Simulation summary

[LAK] La2W4PbSiGe2C2 [I4mm] (remark: doubtful: it includes the strain energy of another functional's geometry): ΔH_mix relative to La₂W₄SiGe₃C₂ (I4mm) and La₂W₄Pb₃SiC₂ (I4mm) = 0.507 meV per atom